Simulation summary

crystal & system & theory & remark & result \\
\hline
beta-SiC & zinc atom occupying a silicon lattice site (Zn(Si)), 3C polytype, charge +1, spin 3/2, about Td symmetry, nucleus: Si with 4 C at 1.88 to 1.89 Å, 3.59 Å from the atom with the most spin, mean of 6 alike & HSE06 hybrid DFT & the isotropic part lacks core polarization & principal ²⁹Si hyperfine value (smallest in size) 0.37 MHz; principal ²⁹Si hyperfine value (middle in size) 0.68 MHz; principal ²⁹Si hyperfine value (largest in size) 0.77 MHz \\
α-cristobalite SiO2(101) with a single-silanol density of 4.9 nm⁻² & band of the bend of OH bonded to B (mixed with the symmetric B-O stretch of OH bonded to B; the 3rd highest in wavenumber of 3 such; one mode per cell) at the reacting site before the step B-O-H* + Hf(NMe2)4 → B-O-Hf(NMe2)3* + HNMe2 (earlier: BCl3 binds at O-H and loses Cl as HCl, then H2O replaces the grafted group's Cl with OH, releasing HCl (twice)), 1.6 nm² cell & r2SCAN+rVV10 & not checked against measurements & infrared intensity (per cell, field normal to the surface) 25 km/mol \\